Calculated properties

Nb2MoRu4Ag (P4/mmm)
functional: GGA-PBEsol
elastic constant C33: 279.5 GPa
elastic constant C44: 113.3 GPa
Poisson's ratio (Hill average): 0.378
longitudinal speed of sound in a polycrystal: 5.548 km/s
transverse speed of sound in a polycrystal: 2.456 km/s
elastic Debye temperature: 334.3 K

SrLuSb (I4/mmm)
functional: HSE
elastic constant C33: 95.01 GPa
elastic constant C44: 24.05 GPa
Poisson's ratio (Hill average): 0.246
longitudinal speed of sound in a polycrystal: 3.498 km/s
transverse speed of sound in a polycrystal: 2.031 km/s
elastic Debye temperature: 210.7 K

AlGa2PBi2 (I-4m2)
functional: DFT-LDA
elastic constant C33: 86.94 GPa
elastic constant C44: 36.91 GPa
Poisson's ratio (Hill average): 0.271
longitudinal speed of sound in a polycrystal: 3.880 km/s
transverse speed of sound in a polycrystal: 2.174 km/s
elastic Debye temperature: 241.2 K

SrAu2Te2 (I4/mmm)
functional: GGA-PBEsol
elastic constant C33: 98.17 GPa
elastic constant C44: 8.27 GPa
Poisson's ratio (Hill average): 0.385
longitudinal speed of sound in a polycrystal: 2.872 km/s
transverse speed of sound in a polycrystal: 1.241 km/s
elastic Debye temperature: 141.2 K

Ir3Ga2Al (P4/mmm)
functional: HSE
elastic constant C33: 368.8 GPa
elastic constant C44: 92.41 GPa
Poisson's ratio (Hill average): 0.329
longitudinal speed of sound in a polycrystal: 5.021 km/s
transverse speed of sound in a polycrystal: 2.532 km/s
elastic Debye temperature: 353.9 K

Ti3MoCu2 (P4/mmm)
functional: GGA-PBEsol
elastic constant C33: 177.5 GPa
elastic constant C44: 50.55 GPa
Drude plasma energy (mean over directions): 4.177 eV
Drude plasma energy (in the basal plane): 4.414 eV
Drude plasma energy (along c): 3.658 eV
resistivity times mean free path, ρλ (mean over directions): 9.080 10⁻¹⁶ Ω m²

CaRhNiSi2 (I-4m2)
functional: HSE
elastic constant C33: 194.0 GPa
elastic constant C44: 83.30 GPa
Poisson's ratio (Hill average): 0.275
longitudinal speed of sound in a polycrystal: 6.195 km/s
transverse speed of sound in a polycrystal: 3.453 km/s
elastic Debye temperature: 456.7 K

V2WB6 (R-3m)
functional: GGA-PBEsol
elastic constant C33: 495.1 GPa
elastic constant C44: 211.1 GPa
Poisson's ratio (Hill average): 0.217
longitudinal speed of sound in a polycrystal: 8.701 km/s
transverse speed of sound in a polycrystal: 5.228 km/s
elastic Debye temperature: 859.7 K

Hf4AlP (I422)
functional: GGA-PBEsol
elastic constant C33: 266.2 GPa
elastic constant C44: 107.9 GPa
Drude plasma energy (mean over directions): 2.899 eV
Drude plasma energy (in the basal plane): 2.573 eV
Drude plasma energy (along c): 3.461 eV
resistivity times mean free path, ρλ (mean over directions): 23.95 10⁻¹⁶ Ω m²

CdSn4Te5 (I4)
functional: GGA-PBEsol
elastic constant C33: 122.0 GPa
elastic constant C44: 13.90 GPa
Poisson's ratio (Hill average): 0.285
longitudinal speed of sound in a polycrystal: 3.451 km/s
transverse speed of sound in a polycrystal: 1.893 km/s
elastic Debye temperature: 201.7 K

Hf4In2CO (P-3m1)
functional: GGA-PBEsol
elastic constant C33: 230.0 GPa
elastic constant C44: 77.45 GPa
Poisson's ratio (Hill average): 0.268
longitudinal speed of sound in a polycrystal: 4.529 km/s
transverse speed of sound in a polycrystal: 2.550 km/s
elastic Debye temperature: 329.6 K

ScCdPt2In2 (P-4m2)
functional: GGA-PBEsol
elastic constant C33: 136.4 GPa
elastic constant C44: 8.42 GPa
Poisson's ratio (Hill average): 0.424
longitudinal speed of sound in a polycrystal: 3.539 km/s
transverse speed of sound in a polycrystal: 1.286 km/s
elastic Debye temperature: 156.6 K